Simulation summary

antifluorite Li2Te (Fm-3m, cubic), pressurized to 0.5 GPa by TASK => harmonic average of the effective mass of holes over crystal directions 0.567 m₀
As1 In2 P1 (P-4m2, tetragonal), -1% [001] uniaxial strain by GFN1-xTB (tight binding) => min. optical phonon freq. at Γ (imag. as negative) 32.09 cm-1
S4 Sn1 W1 (Imma, orthorhombic), -2% isotropic strain within the (001) plane by DFT-PBEsol => average DOS within approximately ±0.4 eV of the Fermi level 0.397 states/eV per atom, strain energy Es 4.874 meV per atom, average in-plane stress (tensile positive) -1.720 GPa
Hg2 S1 Te1 (P4/mmm, tetragonal) by DFT-r2SCAN => average DOS within approximately ±0.2 eV of the Fermi level 0.428 states/eV per atom, average Fermi velocity 6.268 10⁵ m/s
4H-SiC, +2.25% biaxial strain parallel to (0001), zero out-of-plane strain by TPSS => computed band-gap energy 2.30 eV; vs experiment: unstrained SiC (4H, P63mc): band gap 3.2 eV (298 K)
Cd3 Cu5 (Pmm2, orthorhombic) by DFT-PBEsol => average DOS within approximately ±0.2 eV of the Fermi level 0.323 states/eV per atom
Mo1 W2 (Fmmm, orthorhombic), under uniaxial strain of +1.5% in the [010] direction, other dimensions fixed by DFT-r2SCAN => average DOS within approximately ±0.2 eV of the Fermi level 0.443 states/eV per atom, average Fermi velocity 7.851 10⁵ m/s, strain energy Es 5.599 meV per atom, longitudinal stress in uniaxial tension (+) or compression (−) 7.536 GPa
O9 Pb3 Ti2 Zr1 (Pm, monoclinic), +3% isotropic strain within the (010) plane by DFT-PBEsol => volume per atom 13.7 Å3/atom
S3 Sb2, two-dimensional crystal, isotropic in-plane strain of +2.25% by DFT-PBEsol => EA 4.41 eV
Al4 Ni1 Pt3 (R3, rhombohedral), -0.5% isotropic strain within the (0001) plane by DFT-r2SCAN => min. optical phonon freq. at Γ (imag. as negative) 101.8 cm-1
La1 O6 Ru1 Sr2 (R-3, rhombohedral) by DFT-PBEsol (remark: not the ground state) => G_Hill 41.33 GPa, E_VRH 111.8 GPa, stiffness matrix element C11 217.0 GPa, stiffness matrix element C12 110.0 GPa, stiffness matrix element C13 79.82 GPa, stiffness matrix element C33 179.5 GPa
MgZn7Te8 (Pm) by DFT-PBEsol => volume per atom 28.7 Å3/atom